Calculated properties

r²SCAN predicts that an O atom (bonded to 1 In and 2 Ga; 3.34 Å from the defect) at interstitial H (charge -1; as a hydroxyl; nearest metals Ga at 2.3 Å, Ga at 2.3 Å, Zn at 2.4 Å, Zn at 2.5 Å and In at 3.2 Å) in a-InGaZnO₄ cooled at a rate of 270 × 10¹² K/s (remark: such values missed their lab check; a learned potential made the glass; metals trap two of the electrons, and in HSE06 such forms are almost never as stable as charge +1; includes a lasting rearrangement of the glass) has a ¹⁷O quadrupole coupling constant (C_Q) of 5.40 MHz and a quadrupolar asymmetry parameter η_Q of 0.30.